Computed values

[PBEsol on HSE06 geometries] MgO, magnesium-site boron, charge 0, spin 1/2, about C3v symmetry, nucleus: Mg with 6 O at 2.03 to 2.12 Å and 1 B at 2.53 Å, 2.53 Å from the atom with the most spin, mean of 3 alike (remark: the isotropic part lacks core polarization): ²⁵Mg isotropic hyperfine coupling constant = -6.46 MHz, ²⁵Mg axial hyperfine parameter b (A∥ = a + 2b) = -0.13 MHz